compound; symmetry; system; method; remark; result
WC-type TaN; -; Zr substitutional on Ta next to a Ta-site vacancy (ZrTa–VTa), ground-state configuration along the migration path; PBEsol; "a rival form or path lies close; not checked against measurements"; "lowest principal elastic dipole moment (positive sign: defect expands the lattice) -16.7 eV; median of the three elastic dipole tensor eigenvalues (positive when the crystal tends to expand) 0.5 eV; largest eigenvalue of the defect force-dipole tensor (positive when the defect expands the lattice) 6.2 eV"
a-InGaZnO₄ (6.9 OH/nm²); -; band of the Zr-Cl stretch of Cl bonded to Zr (one mode per cell) at the reacting site before the step O-ZrCl3* + H2O → O-ZrCl2(OH)* + HCl (earlier: ZrCl4 binds at O-H and loses Cl as HCl), 1.2 nm² surface cell; rev-vdW-DF2; "such values missed their lab check in r2SCAN+rVV10; one small patch, and a learned potential made the glass; other bonds also changed, which the equation doesn't show"; harmonic frequency ω 402 cm^-1
interstitial H near the interface of amorphous La2O3 on amorphous SiO2; -; 1.8 Å into the amorphous La2O3 from interface 2, bonded to 1 O at charge +1, bonded to 3 La at charge -1; r2SCAN; "one site in one model; includes a wider rearrangement of the stack; not converged with the cell's size; the same calculation in HSE06 missed its lab check"; E_t − E_v (+1/-1), a-La₂O₃ 2.22 eV
TaSi₂(s) formation via TaF₅(g) + 13/4 SiH₂Cl₂(g) → TaSi₂(s) + 5/4 SiF₄(g) + 13/2 HCl(g); -; -; CCSD(T) with measured sublimation enthalpies and rev-vdW-DF2's formation energy of the solid; -; heat of reaction at 298 K (ΔH) 1.40 eV
amorphous ternary oxide containing gallium and zinc in a mole ratio of 2 to 1; -; "Ga atom (neighbours O at 1.82, 1.84, 1.90 and 1.94 Å; nearest metal Zn at 2.84 Å; 3.3 Å from the defect) at interstitial H (charge +1; as a hydroxyl; nearest metals Ga at 2.3 Å, Ga at 2.6 Å, Ga at 2.7 Å, Ga at 3.1 Å and Ga at 3.3 Å)"; r2SCAN; "not checked against measurements; a learned potential made the glass; includes a lasting rearrangement of the glass; without the cell's charged background, about 0.2 eV higher per unit of positive charge; with the core hole its sign may differ"; "initial-state contribution to the Ga 1s binding energy shift from the average over Ga atoms in the defect-free film 0.28 eV; Ga 1s BE shift (initial state only, same atom, defective minus pristine) 0.66 eV"
AuAl₂; No. 225; self-supporting film (orientation (100), thickness 2.9 nm), 19-atomic-layer slab with two Al-terminated surfaces; r2SCAN; -; density of states at the Fermi level 0.369 states/(eV atom)
As on Ga's site with added H near the interface of Al2O3 on cation-terminated In0.5Ga0.5As(001); -; 3.1 Å into the In0.5Ga0.5As from interface 1, the upper cation-terminated (001) face of In0.5Ga0.5As against Al2O3; r2SCAN; "one site in one model; the passivant doesn't stay bonded at the defect; not checked against measurements"; defect passivation energy with a reservoir of H₂ molecules and a mid-gap Fermi level in In₀.₅Ga₀.₅As (negative for an exothermic reaction) 0.23 eV
Cu2Al3; P-3m1; off-center N on Cu's site; RPBE; "not checked against measurements; a lower pair with a displaced host atom isn't counted"; formation energy above that of the most favorable N site, at the Cu-rich extreme where the formation energy of a native defect falls to zero 0.06 eV
reaction SiH₃CH₃* → SiH₂CH₃* + H* on Ni-terminated δ-Ni₂Si(100) (axes b < a < c) precovered with 2.9 CH₂CHCH₂ per nm²; -; supercell area of 1.05 nm²; harmonic transition-state theory on r²SCAN+rVV10//rev-vdW-DF2; "the same calculation in rev-vdW-DF2 missed its lab check on clean surfaces' barriers; the layer rearranges into a higher form than its reference, and a lower one may exist"; "log10 of the forward rate constant in s⁻¹ at 200 °C 13.0; log10 of the forward rate constant in s⁻¹ at 300 °C 13.1; log10 of the forward rate constant in s⁻¹ at 400 °C 13.1; log10(k_rev/s⁻¹) at 300 °C, per site at unit coverages 11.4; decadic logarithm of the reactive sticking coefficient at 300 °C in the absence of blocking by the layer 0.0"
an extra Cl atom in amorphous W2C; -; mean over cells, without zero-point energy; PBEsol on rescaled r²SCAN geometries; "not checked against measurements; a most stable site has a host atom moved to another place, and a lower one may have been missed; a site's energy may be too low, if the glass itself settled; a learned potential made the glass"; energy change per atom on dissolving from Cl₂ gas into the most stable site 1.48 eV
bare Au(111) substrate; -; ordered monolayer of the amine C18H39N (R-NH2 → RNH2*, R = octadecyl); optB88-vdW on rev-vdW-DF2 geometries; "not checked against measurements; without the herringbone reconstruction; a small difference, which magnifies errors; at one density or more, not every molecule is bonded to the surface"; "energy change per molecule added on taking the packing density from 3.92 to 4.58 per nm² (negative if energy is released) -2.1 eV; energy change per molecule added on taking the packing density from 4.58 to 5.49 per nm² (negative if energy is released) -3.5 eV"
amorphous ternary oxide containing indium and zinc in a mole ratio of 1 to 2; -; "In atom (bonded to 5 O; 3.95 Å from the defect) at an O vacancy holding two H (charge +2; as one H on metal and a hydroxyl; the missing O was bonded to 2 In and 2 Zn; nearest metals In at 2.1 Å, Zn at 2.1 Å, Zn at 2.4 Å, In at 2.8 Å and Zn at 3.0 Å)"; LAK on r²SCAN geometries; "such values missed their lab check, which had only other elements; a learned potential made the glass"; C_Q (e²qQ/h) of ¹¹⁵In -237 MHz
Ir(100) surface reaction cyclo[CH(O)CHCH₂CH₂CHCH]* → 1,3-cyclohexadiene* + O*; -; chd: 1,3-cyclohexadiene; harmonic transition-state theory on rev-vdW-DF2; this method missed its lab check on barriers; "log10 of the forward rate constant in s⁻¹ at 200 °C 4.4; log10 of the forward rate constant in s⁻¹ at 300 °C 5.9; log10 of the forward rate constant in s⁻¹ at 400 °C 7.0; log10(k_rev/s⁻¹) at 300 °C, per site at unit coverages 0.7"
amorphous In-Ga-Zn oxide (In:Ga:Zn = 1:3:6); -; "Zn atom (bonded to 4 O; 2.51 Å from the defect) at an O vacancy (charge +2; the missing O was bonded to 1 Ga and 3 Zn; nearest metals Zn at 2.2 Å, Ga at 2.3 Å, Zn at 2.5 Å, Zn at 2.6 Å and Ga at 3.1 Å)"; LAK on r²SCAN geometries; "such values missed their lab check; a learned potential made the glass; includes a lasting rearrangement of the glass; the sign means little, as η is near 1"; ⁶⁷Zn quadrupolar coupling constant C_Q -23.6 MHz
Al₃O₃N in the amorphous state; -; reaction Al-O + H2 → Al-H + H-O of one molecule with one Al-O bond, at one 1.78 Å bond picked for a low product, with the attacked Al bonded to 4 O and 1 N, and the leaving O to 3 Al at angles of 131° and 134° to the bond; r²SCAN+rVV10; "barely checked against measurements; a learned potential made the glass; other bonds change too; probably about 0.2 eV too low, to judge by coupled cluster on molecules; the search is unsure in glasses with a metal; the attacked bond doesn't fully break"; "reaction barrier measured from the free molecule and the empty glass 1.66 eV; activation barrier ΔE‡ referenced to the molecule's most stable precursor state at the bond 0.95 eV"
adsorbate-free W(110); -; "Ga atom (in C2H6Ga; bonded to 2 C, and to 4 W of the surface) of the adsorbed product of the step GaMe3 → GaMe2* + Me*, 0.88 nm⁻² coverage"; r²SCAN on r²SCAN+rVV10 geometries; the product may have lower forms; "initial-state Bader charge of Ga (no core hole) 0.52 e; final-state partial charge on Ga from Bader analysis, including the charge of the core hole 0.41 e; adsorbate's uptake of Bader electrons in response to core ionisation (overstates the charge transfer) 1.03"
the aqueous half-reaction [WO2Cl(OH)3]²⁻ + H⁺ + e⁻ ⇌ [WOCl(OH)4]²⁻; -; -; r²SCAN-D4/SMD//B3LYP-D4 with no outer waters; "the same calculation in ωB97M-V/SMD missed its lab check; the method's mean absolute error on like measurements is 0.26 V"; standard reduction potential vs. SHE -0.94 V
2H-AlN; -; Sc substitutional on Al next to a Si substitutional on Al (ScAl–SiAl), charge state -1, C1 symmetry; HSE06 at r²SCAN's lattice; -; average distance between the defect Si atom and 3 neighboring N atoms 1.801 angstrom
a free-standing (001) film of 6 cation layers cut from antipolar orthorhombic (Pbca) ZrO2; -; indexed on a 10.1 × 5.3 × 5.1 Å cell, bare, doped with 1 Si for Zr per 53 Å² cell, dopants in the outermost cation layer; one-shot HSE06 on r²SCAN+rVV10 orbitals and geometries; "not checked against measurements; the k-mesh can miss a band edge"; "ionisation potential of the dopant-side surface 8.02 eV; ionisation potential of the surface furthest from the dopants 7.74 eV; dopant-side electron affinity 2.95 eV; electron affinity of the far surface 2.66 eV; calculated E_g (counting any surface states) 5.08 eV"
bare CoSi2(111), ending in a Si-Co-Si trilayer; -; "surface Co atom (bonded to 5 Si, and to O of the adsorbate; 0.5 Å below the adsorbate-free surface's top heavy atom) beside reacted RuO4 (split into O3Ru (on Co and Si) and O (on Co and Si)), coverage 0.91 per nm²"; PBEsol ΔSCF on r²SCAN+rVV10 geometries; "its lab check passed, but had no case like this; other products may be lower"; Co 2p3/2 CLS relative to the substrate component -0.34 eV
Ge; No. 227; copper impurity on a germanium site at a pure-edge Lomer dislocation, Burgers vector 1/2⟨110⟩, line along ⟨110⟩, glide plane (001), core structure: 5/7 ring, one defect per 16.1 Å of line; HSE06 on r²SCAN geometries; "not checked against measurements; an electronic state is unsure; the crystal between the cell's cores is strongly sheared"; "most stable charge state at the dislocation core with the Fermi level 12% of the way up the gap -1 e; ground-state charge of the defect in bulk material away from the dislocation, Fermi level 12% of the gap above the valence band edge 0.00 e; ε(+1/0) − E_VBM in the bulk 0.02 eV; ε(0/-1) − E_VBM in the bulk 0.10 eV; ε(-1/-2) − E_VBM in the bulk 0.36 eV; ε(-2/-3) − E_VBM in the bulk 0.55 eV"
RuSi; Pm-3m; in biaxial tension in (111), equal strains in the plane, free along its normal; PBEsol; past the first instability in r2SCAN; "mean in-plane Cauchy stress at a biaxial strain of 6% 19.7 GPa; mean in-plane Cauchy stress at a biaxial strain of 8% 25.0 GPa; mean in-plane Cauchy stress at a biaxial strain of 10% 29.3 GPa; mean in-plane Cauchy stress at a biaxial strain of 12% 32.6 GPa; mean in-plane Cauchy stress at a biaxial strain of 14% 35.1 GPa; mean in-plane Cauchy stress at a biaxial strain of 16% 36.8 GPa"
the reaction SiHCl3* → SiHCl2* + Cl* on Co/Si-terminated CoSi(100) precovered with 1.3 iPr-amd per nm²; -; 1.56 nm² cell, iPr-amd: N,N'-diisopropylacetamidinate; rev-vdW-DF2; not checked against measurements; reaction energy E_rxn, non-interacting separate adsorbates -1.74 eV
perovskite-type SrHfO₃ with 2 In on the Hf sublattice and 1 vacancy on the O sublattice per 8 formula units; -; most favorable arrangement found, cell and ions relaxed, space group Pm, pseudo-cubic axes with a ≤ b ≤ c, monodomain fixed-strain response at 0 K; LDA; not checked against measurements; "ΔD/(ε_0 ΔE) along a between E = ±1 MV/cm 25.8; induced dipole moment per unit volume along a at 1 MV/cm 2.20 μC cm⁻²; a-axis stored energy density U at 1 MV/cm 1.10 J/cm³"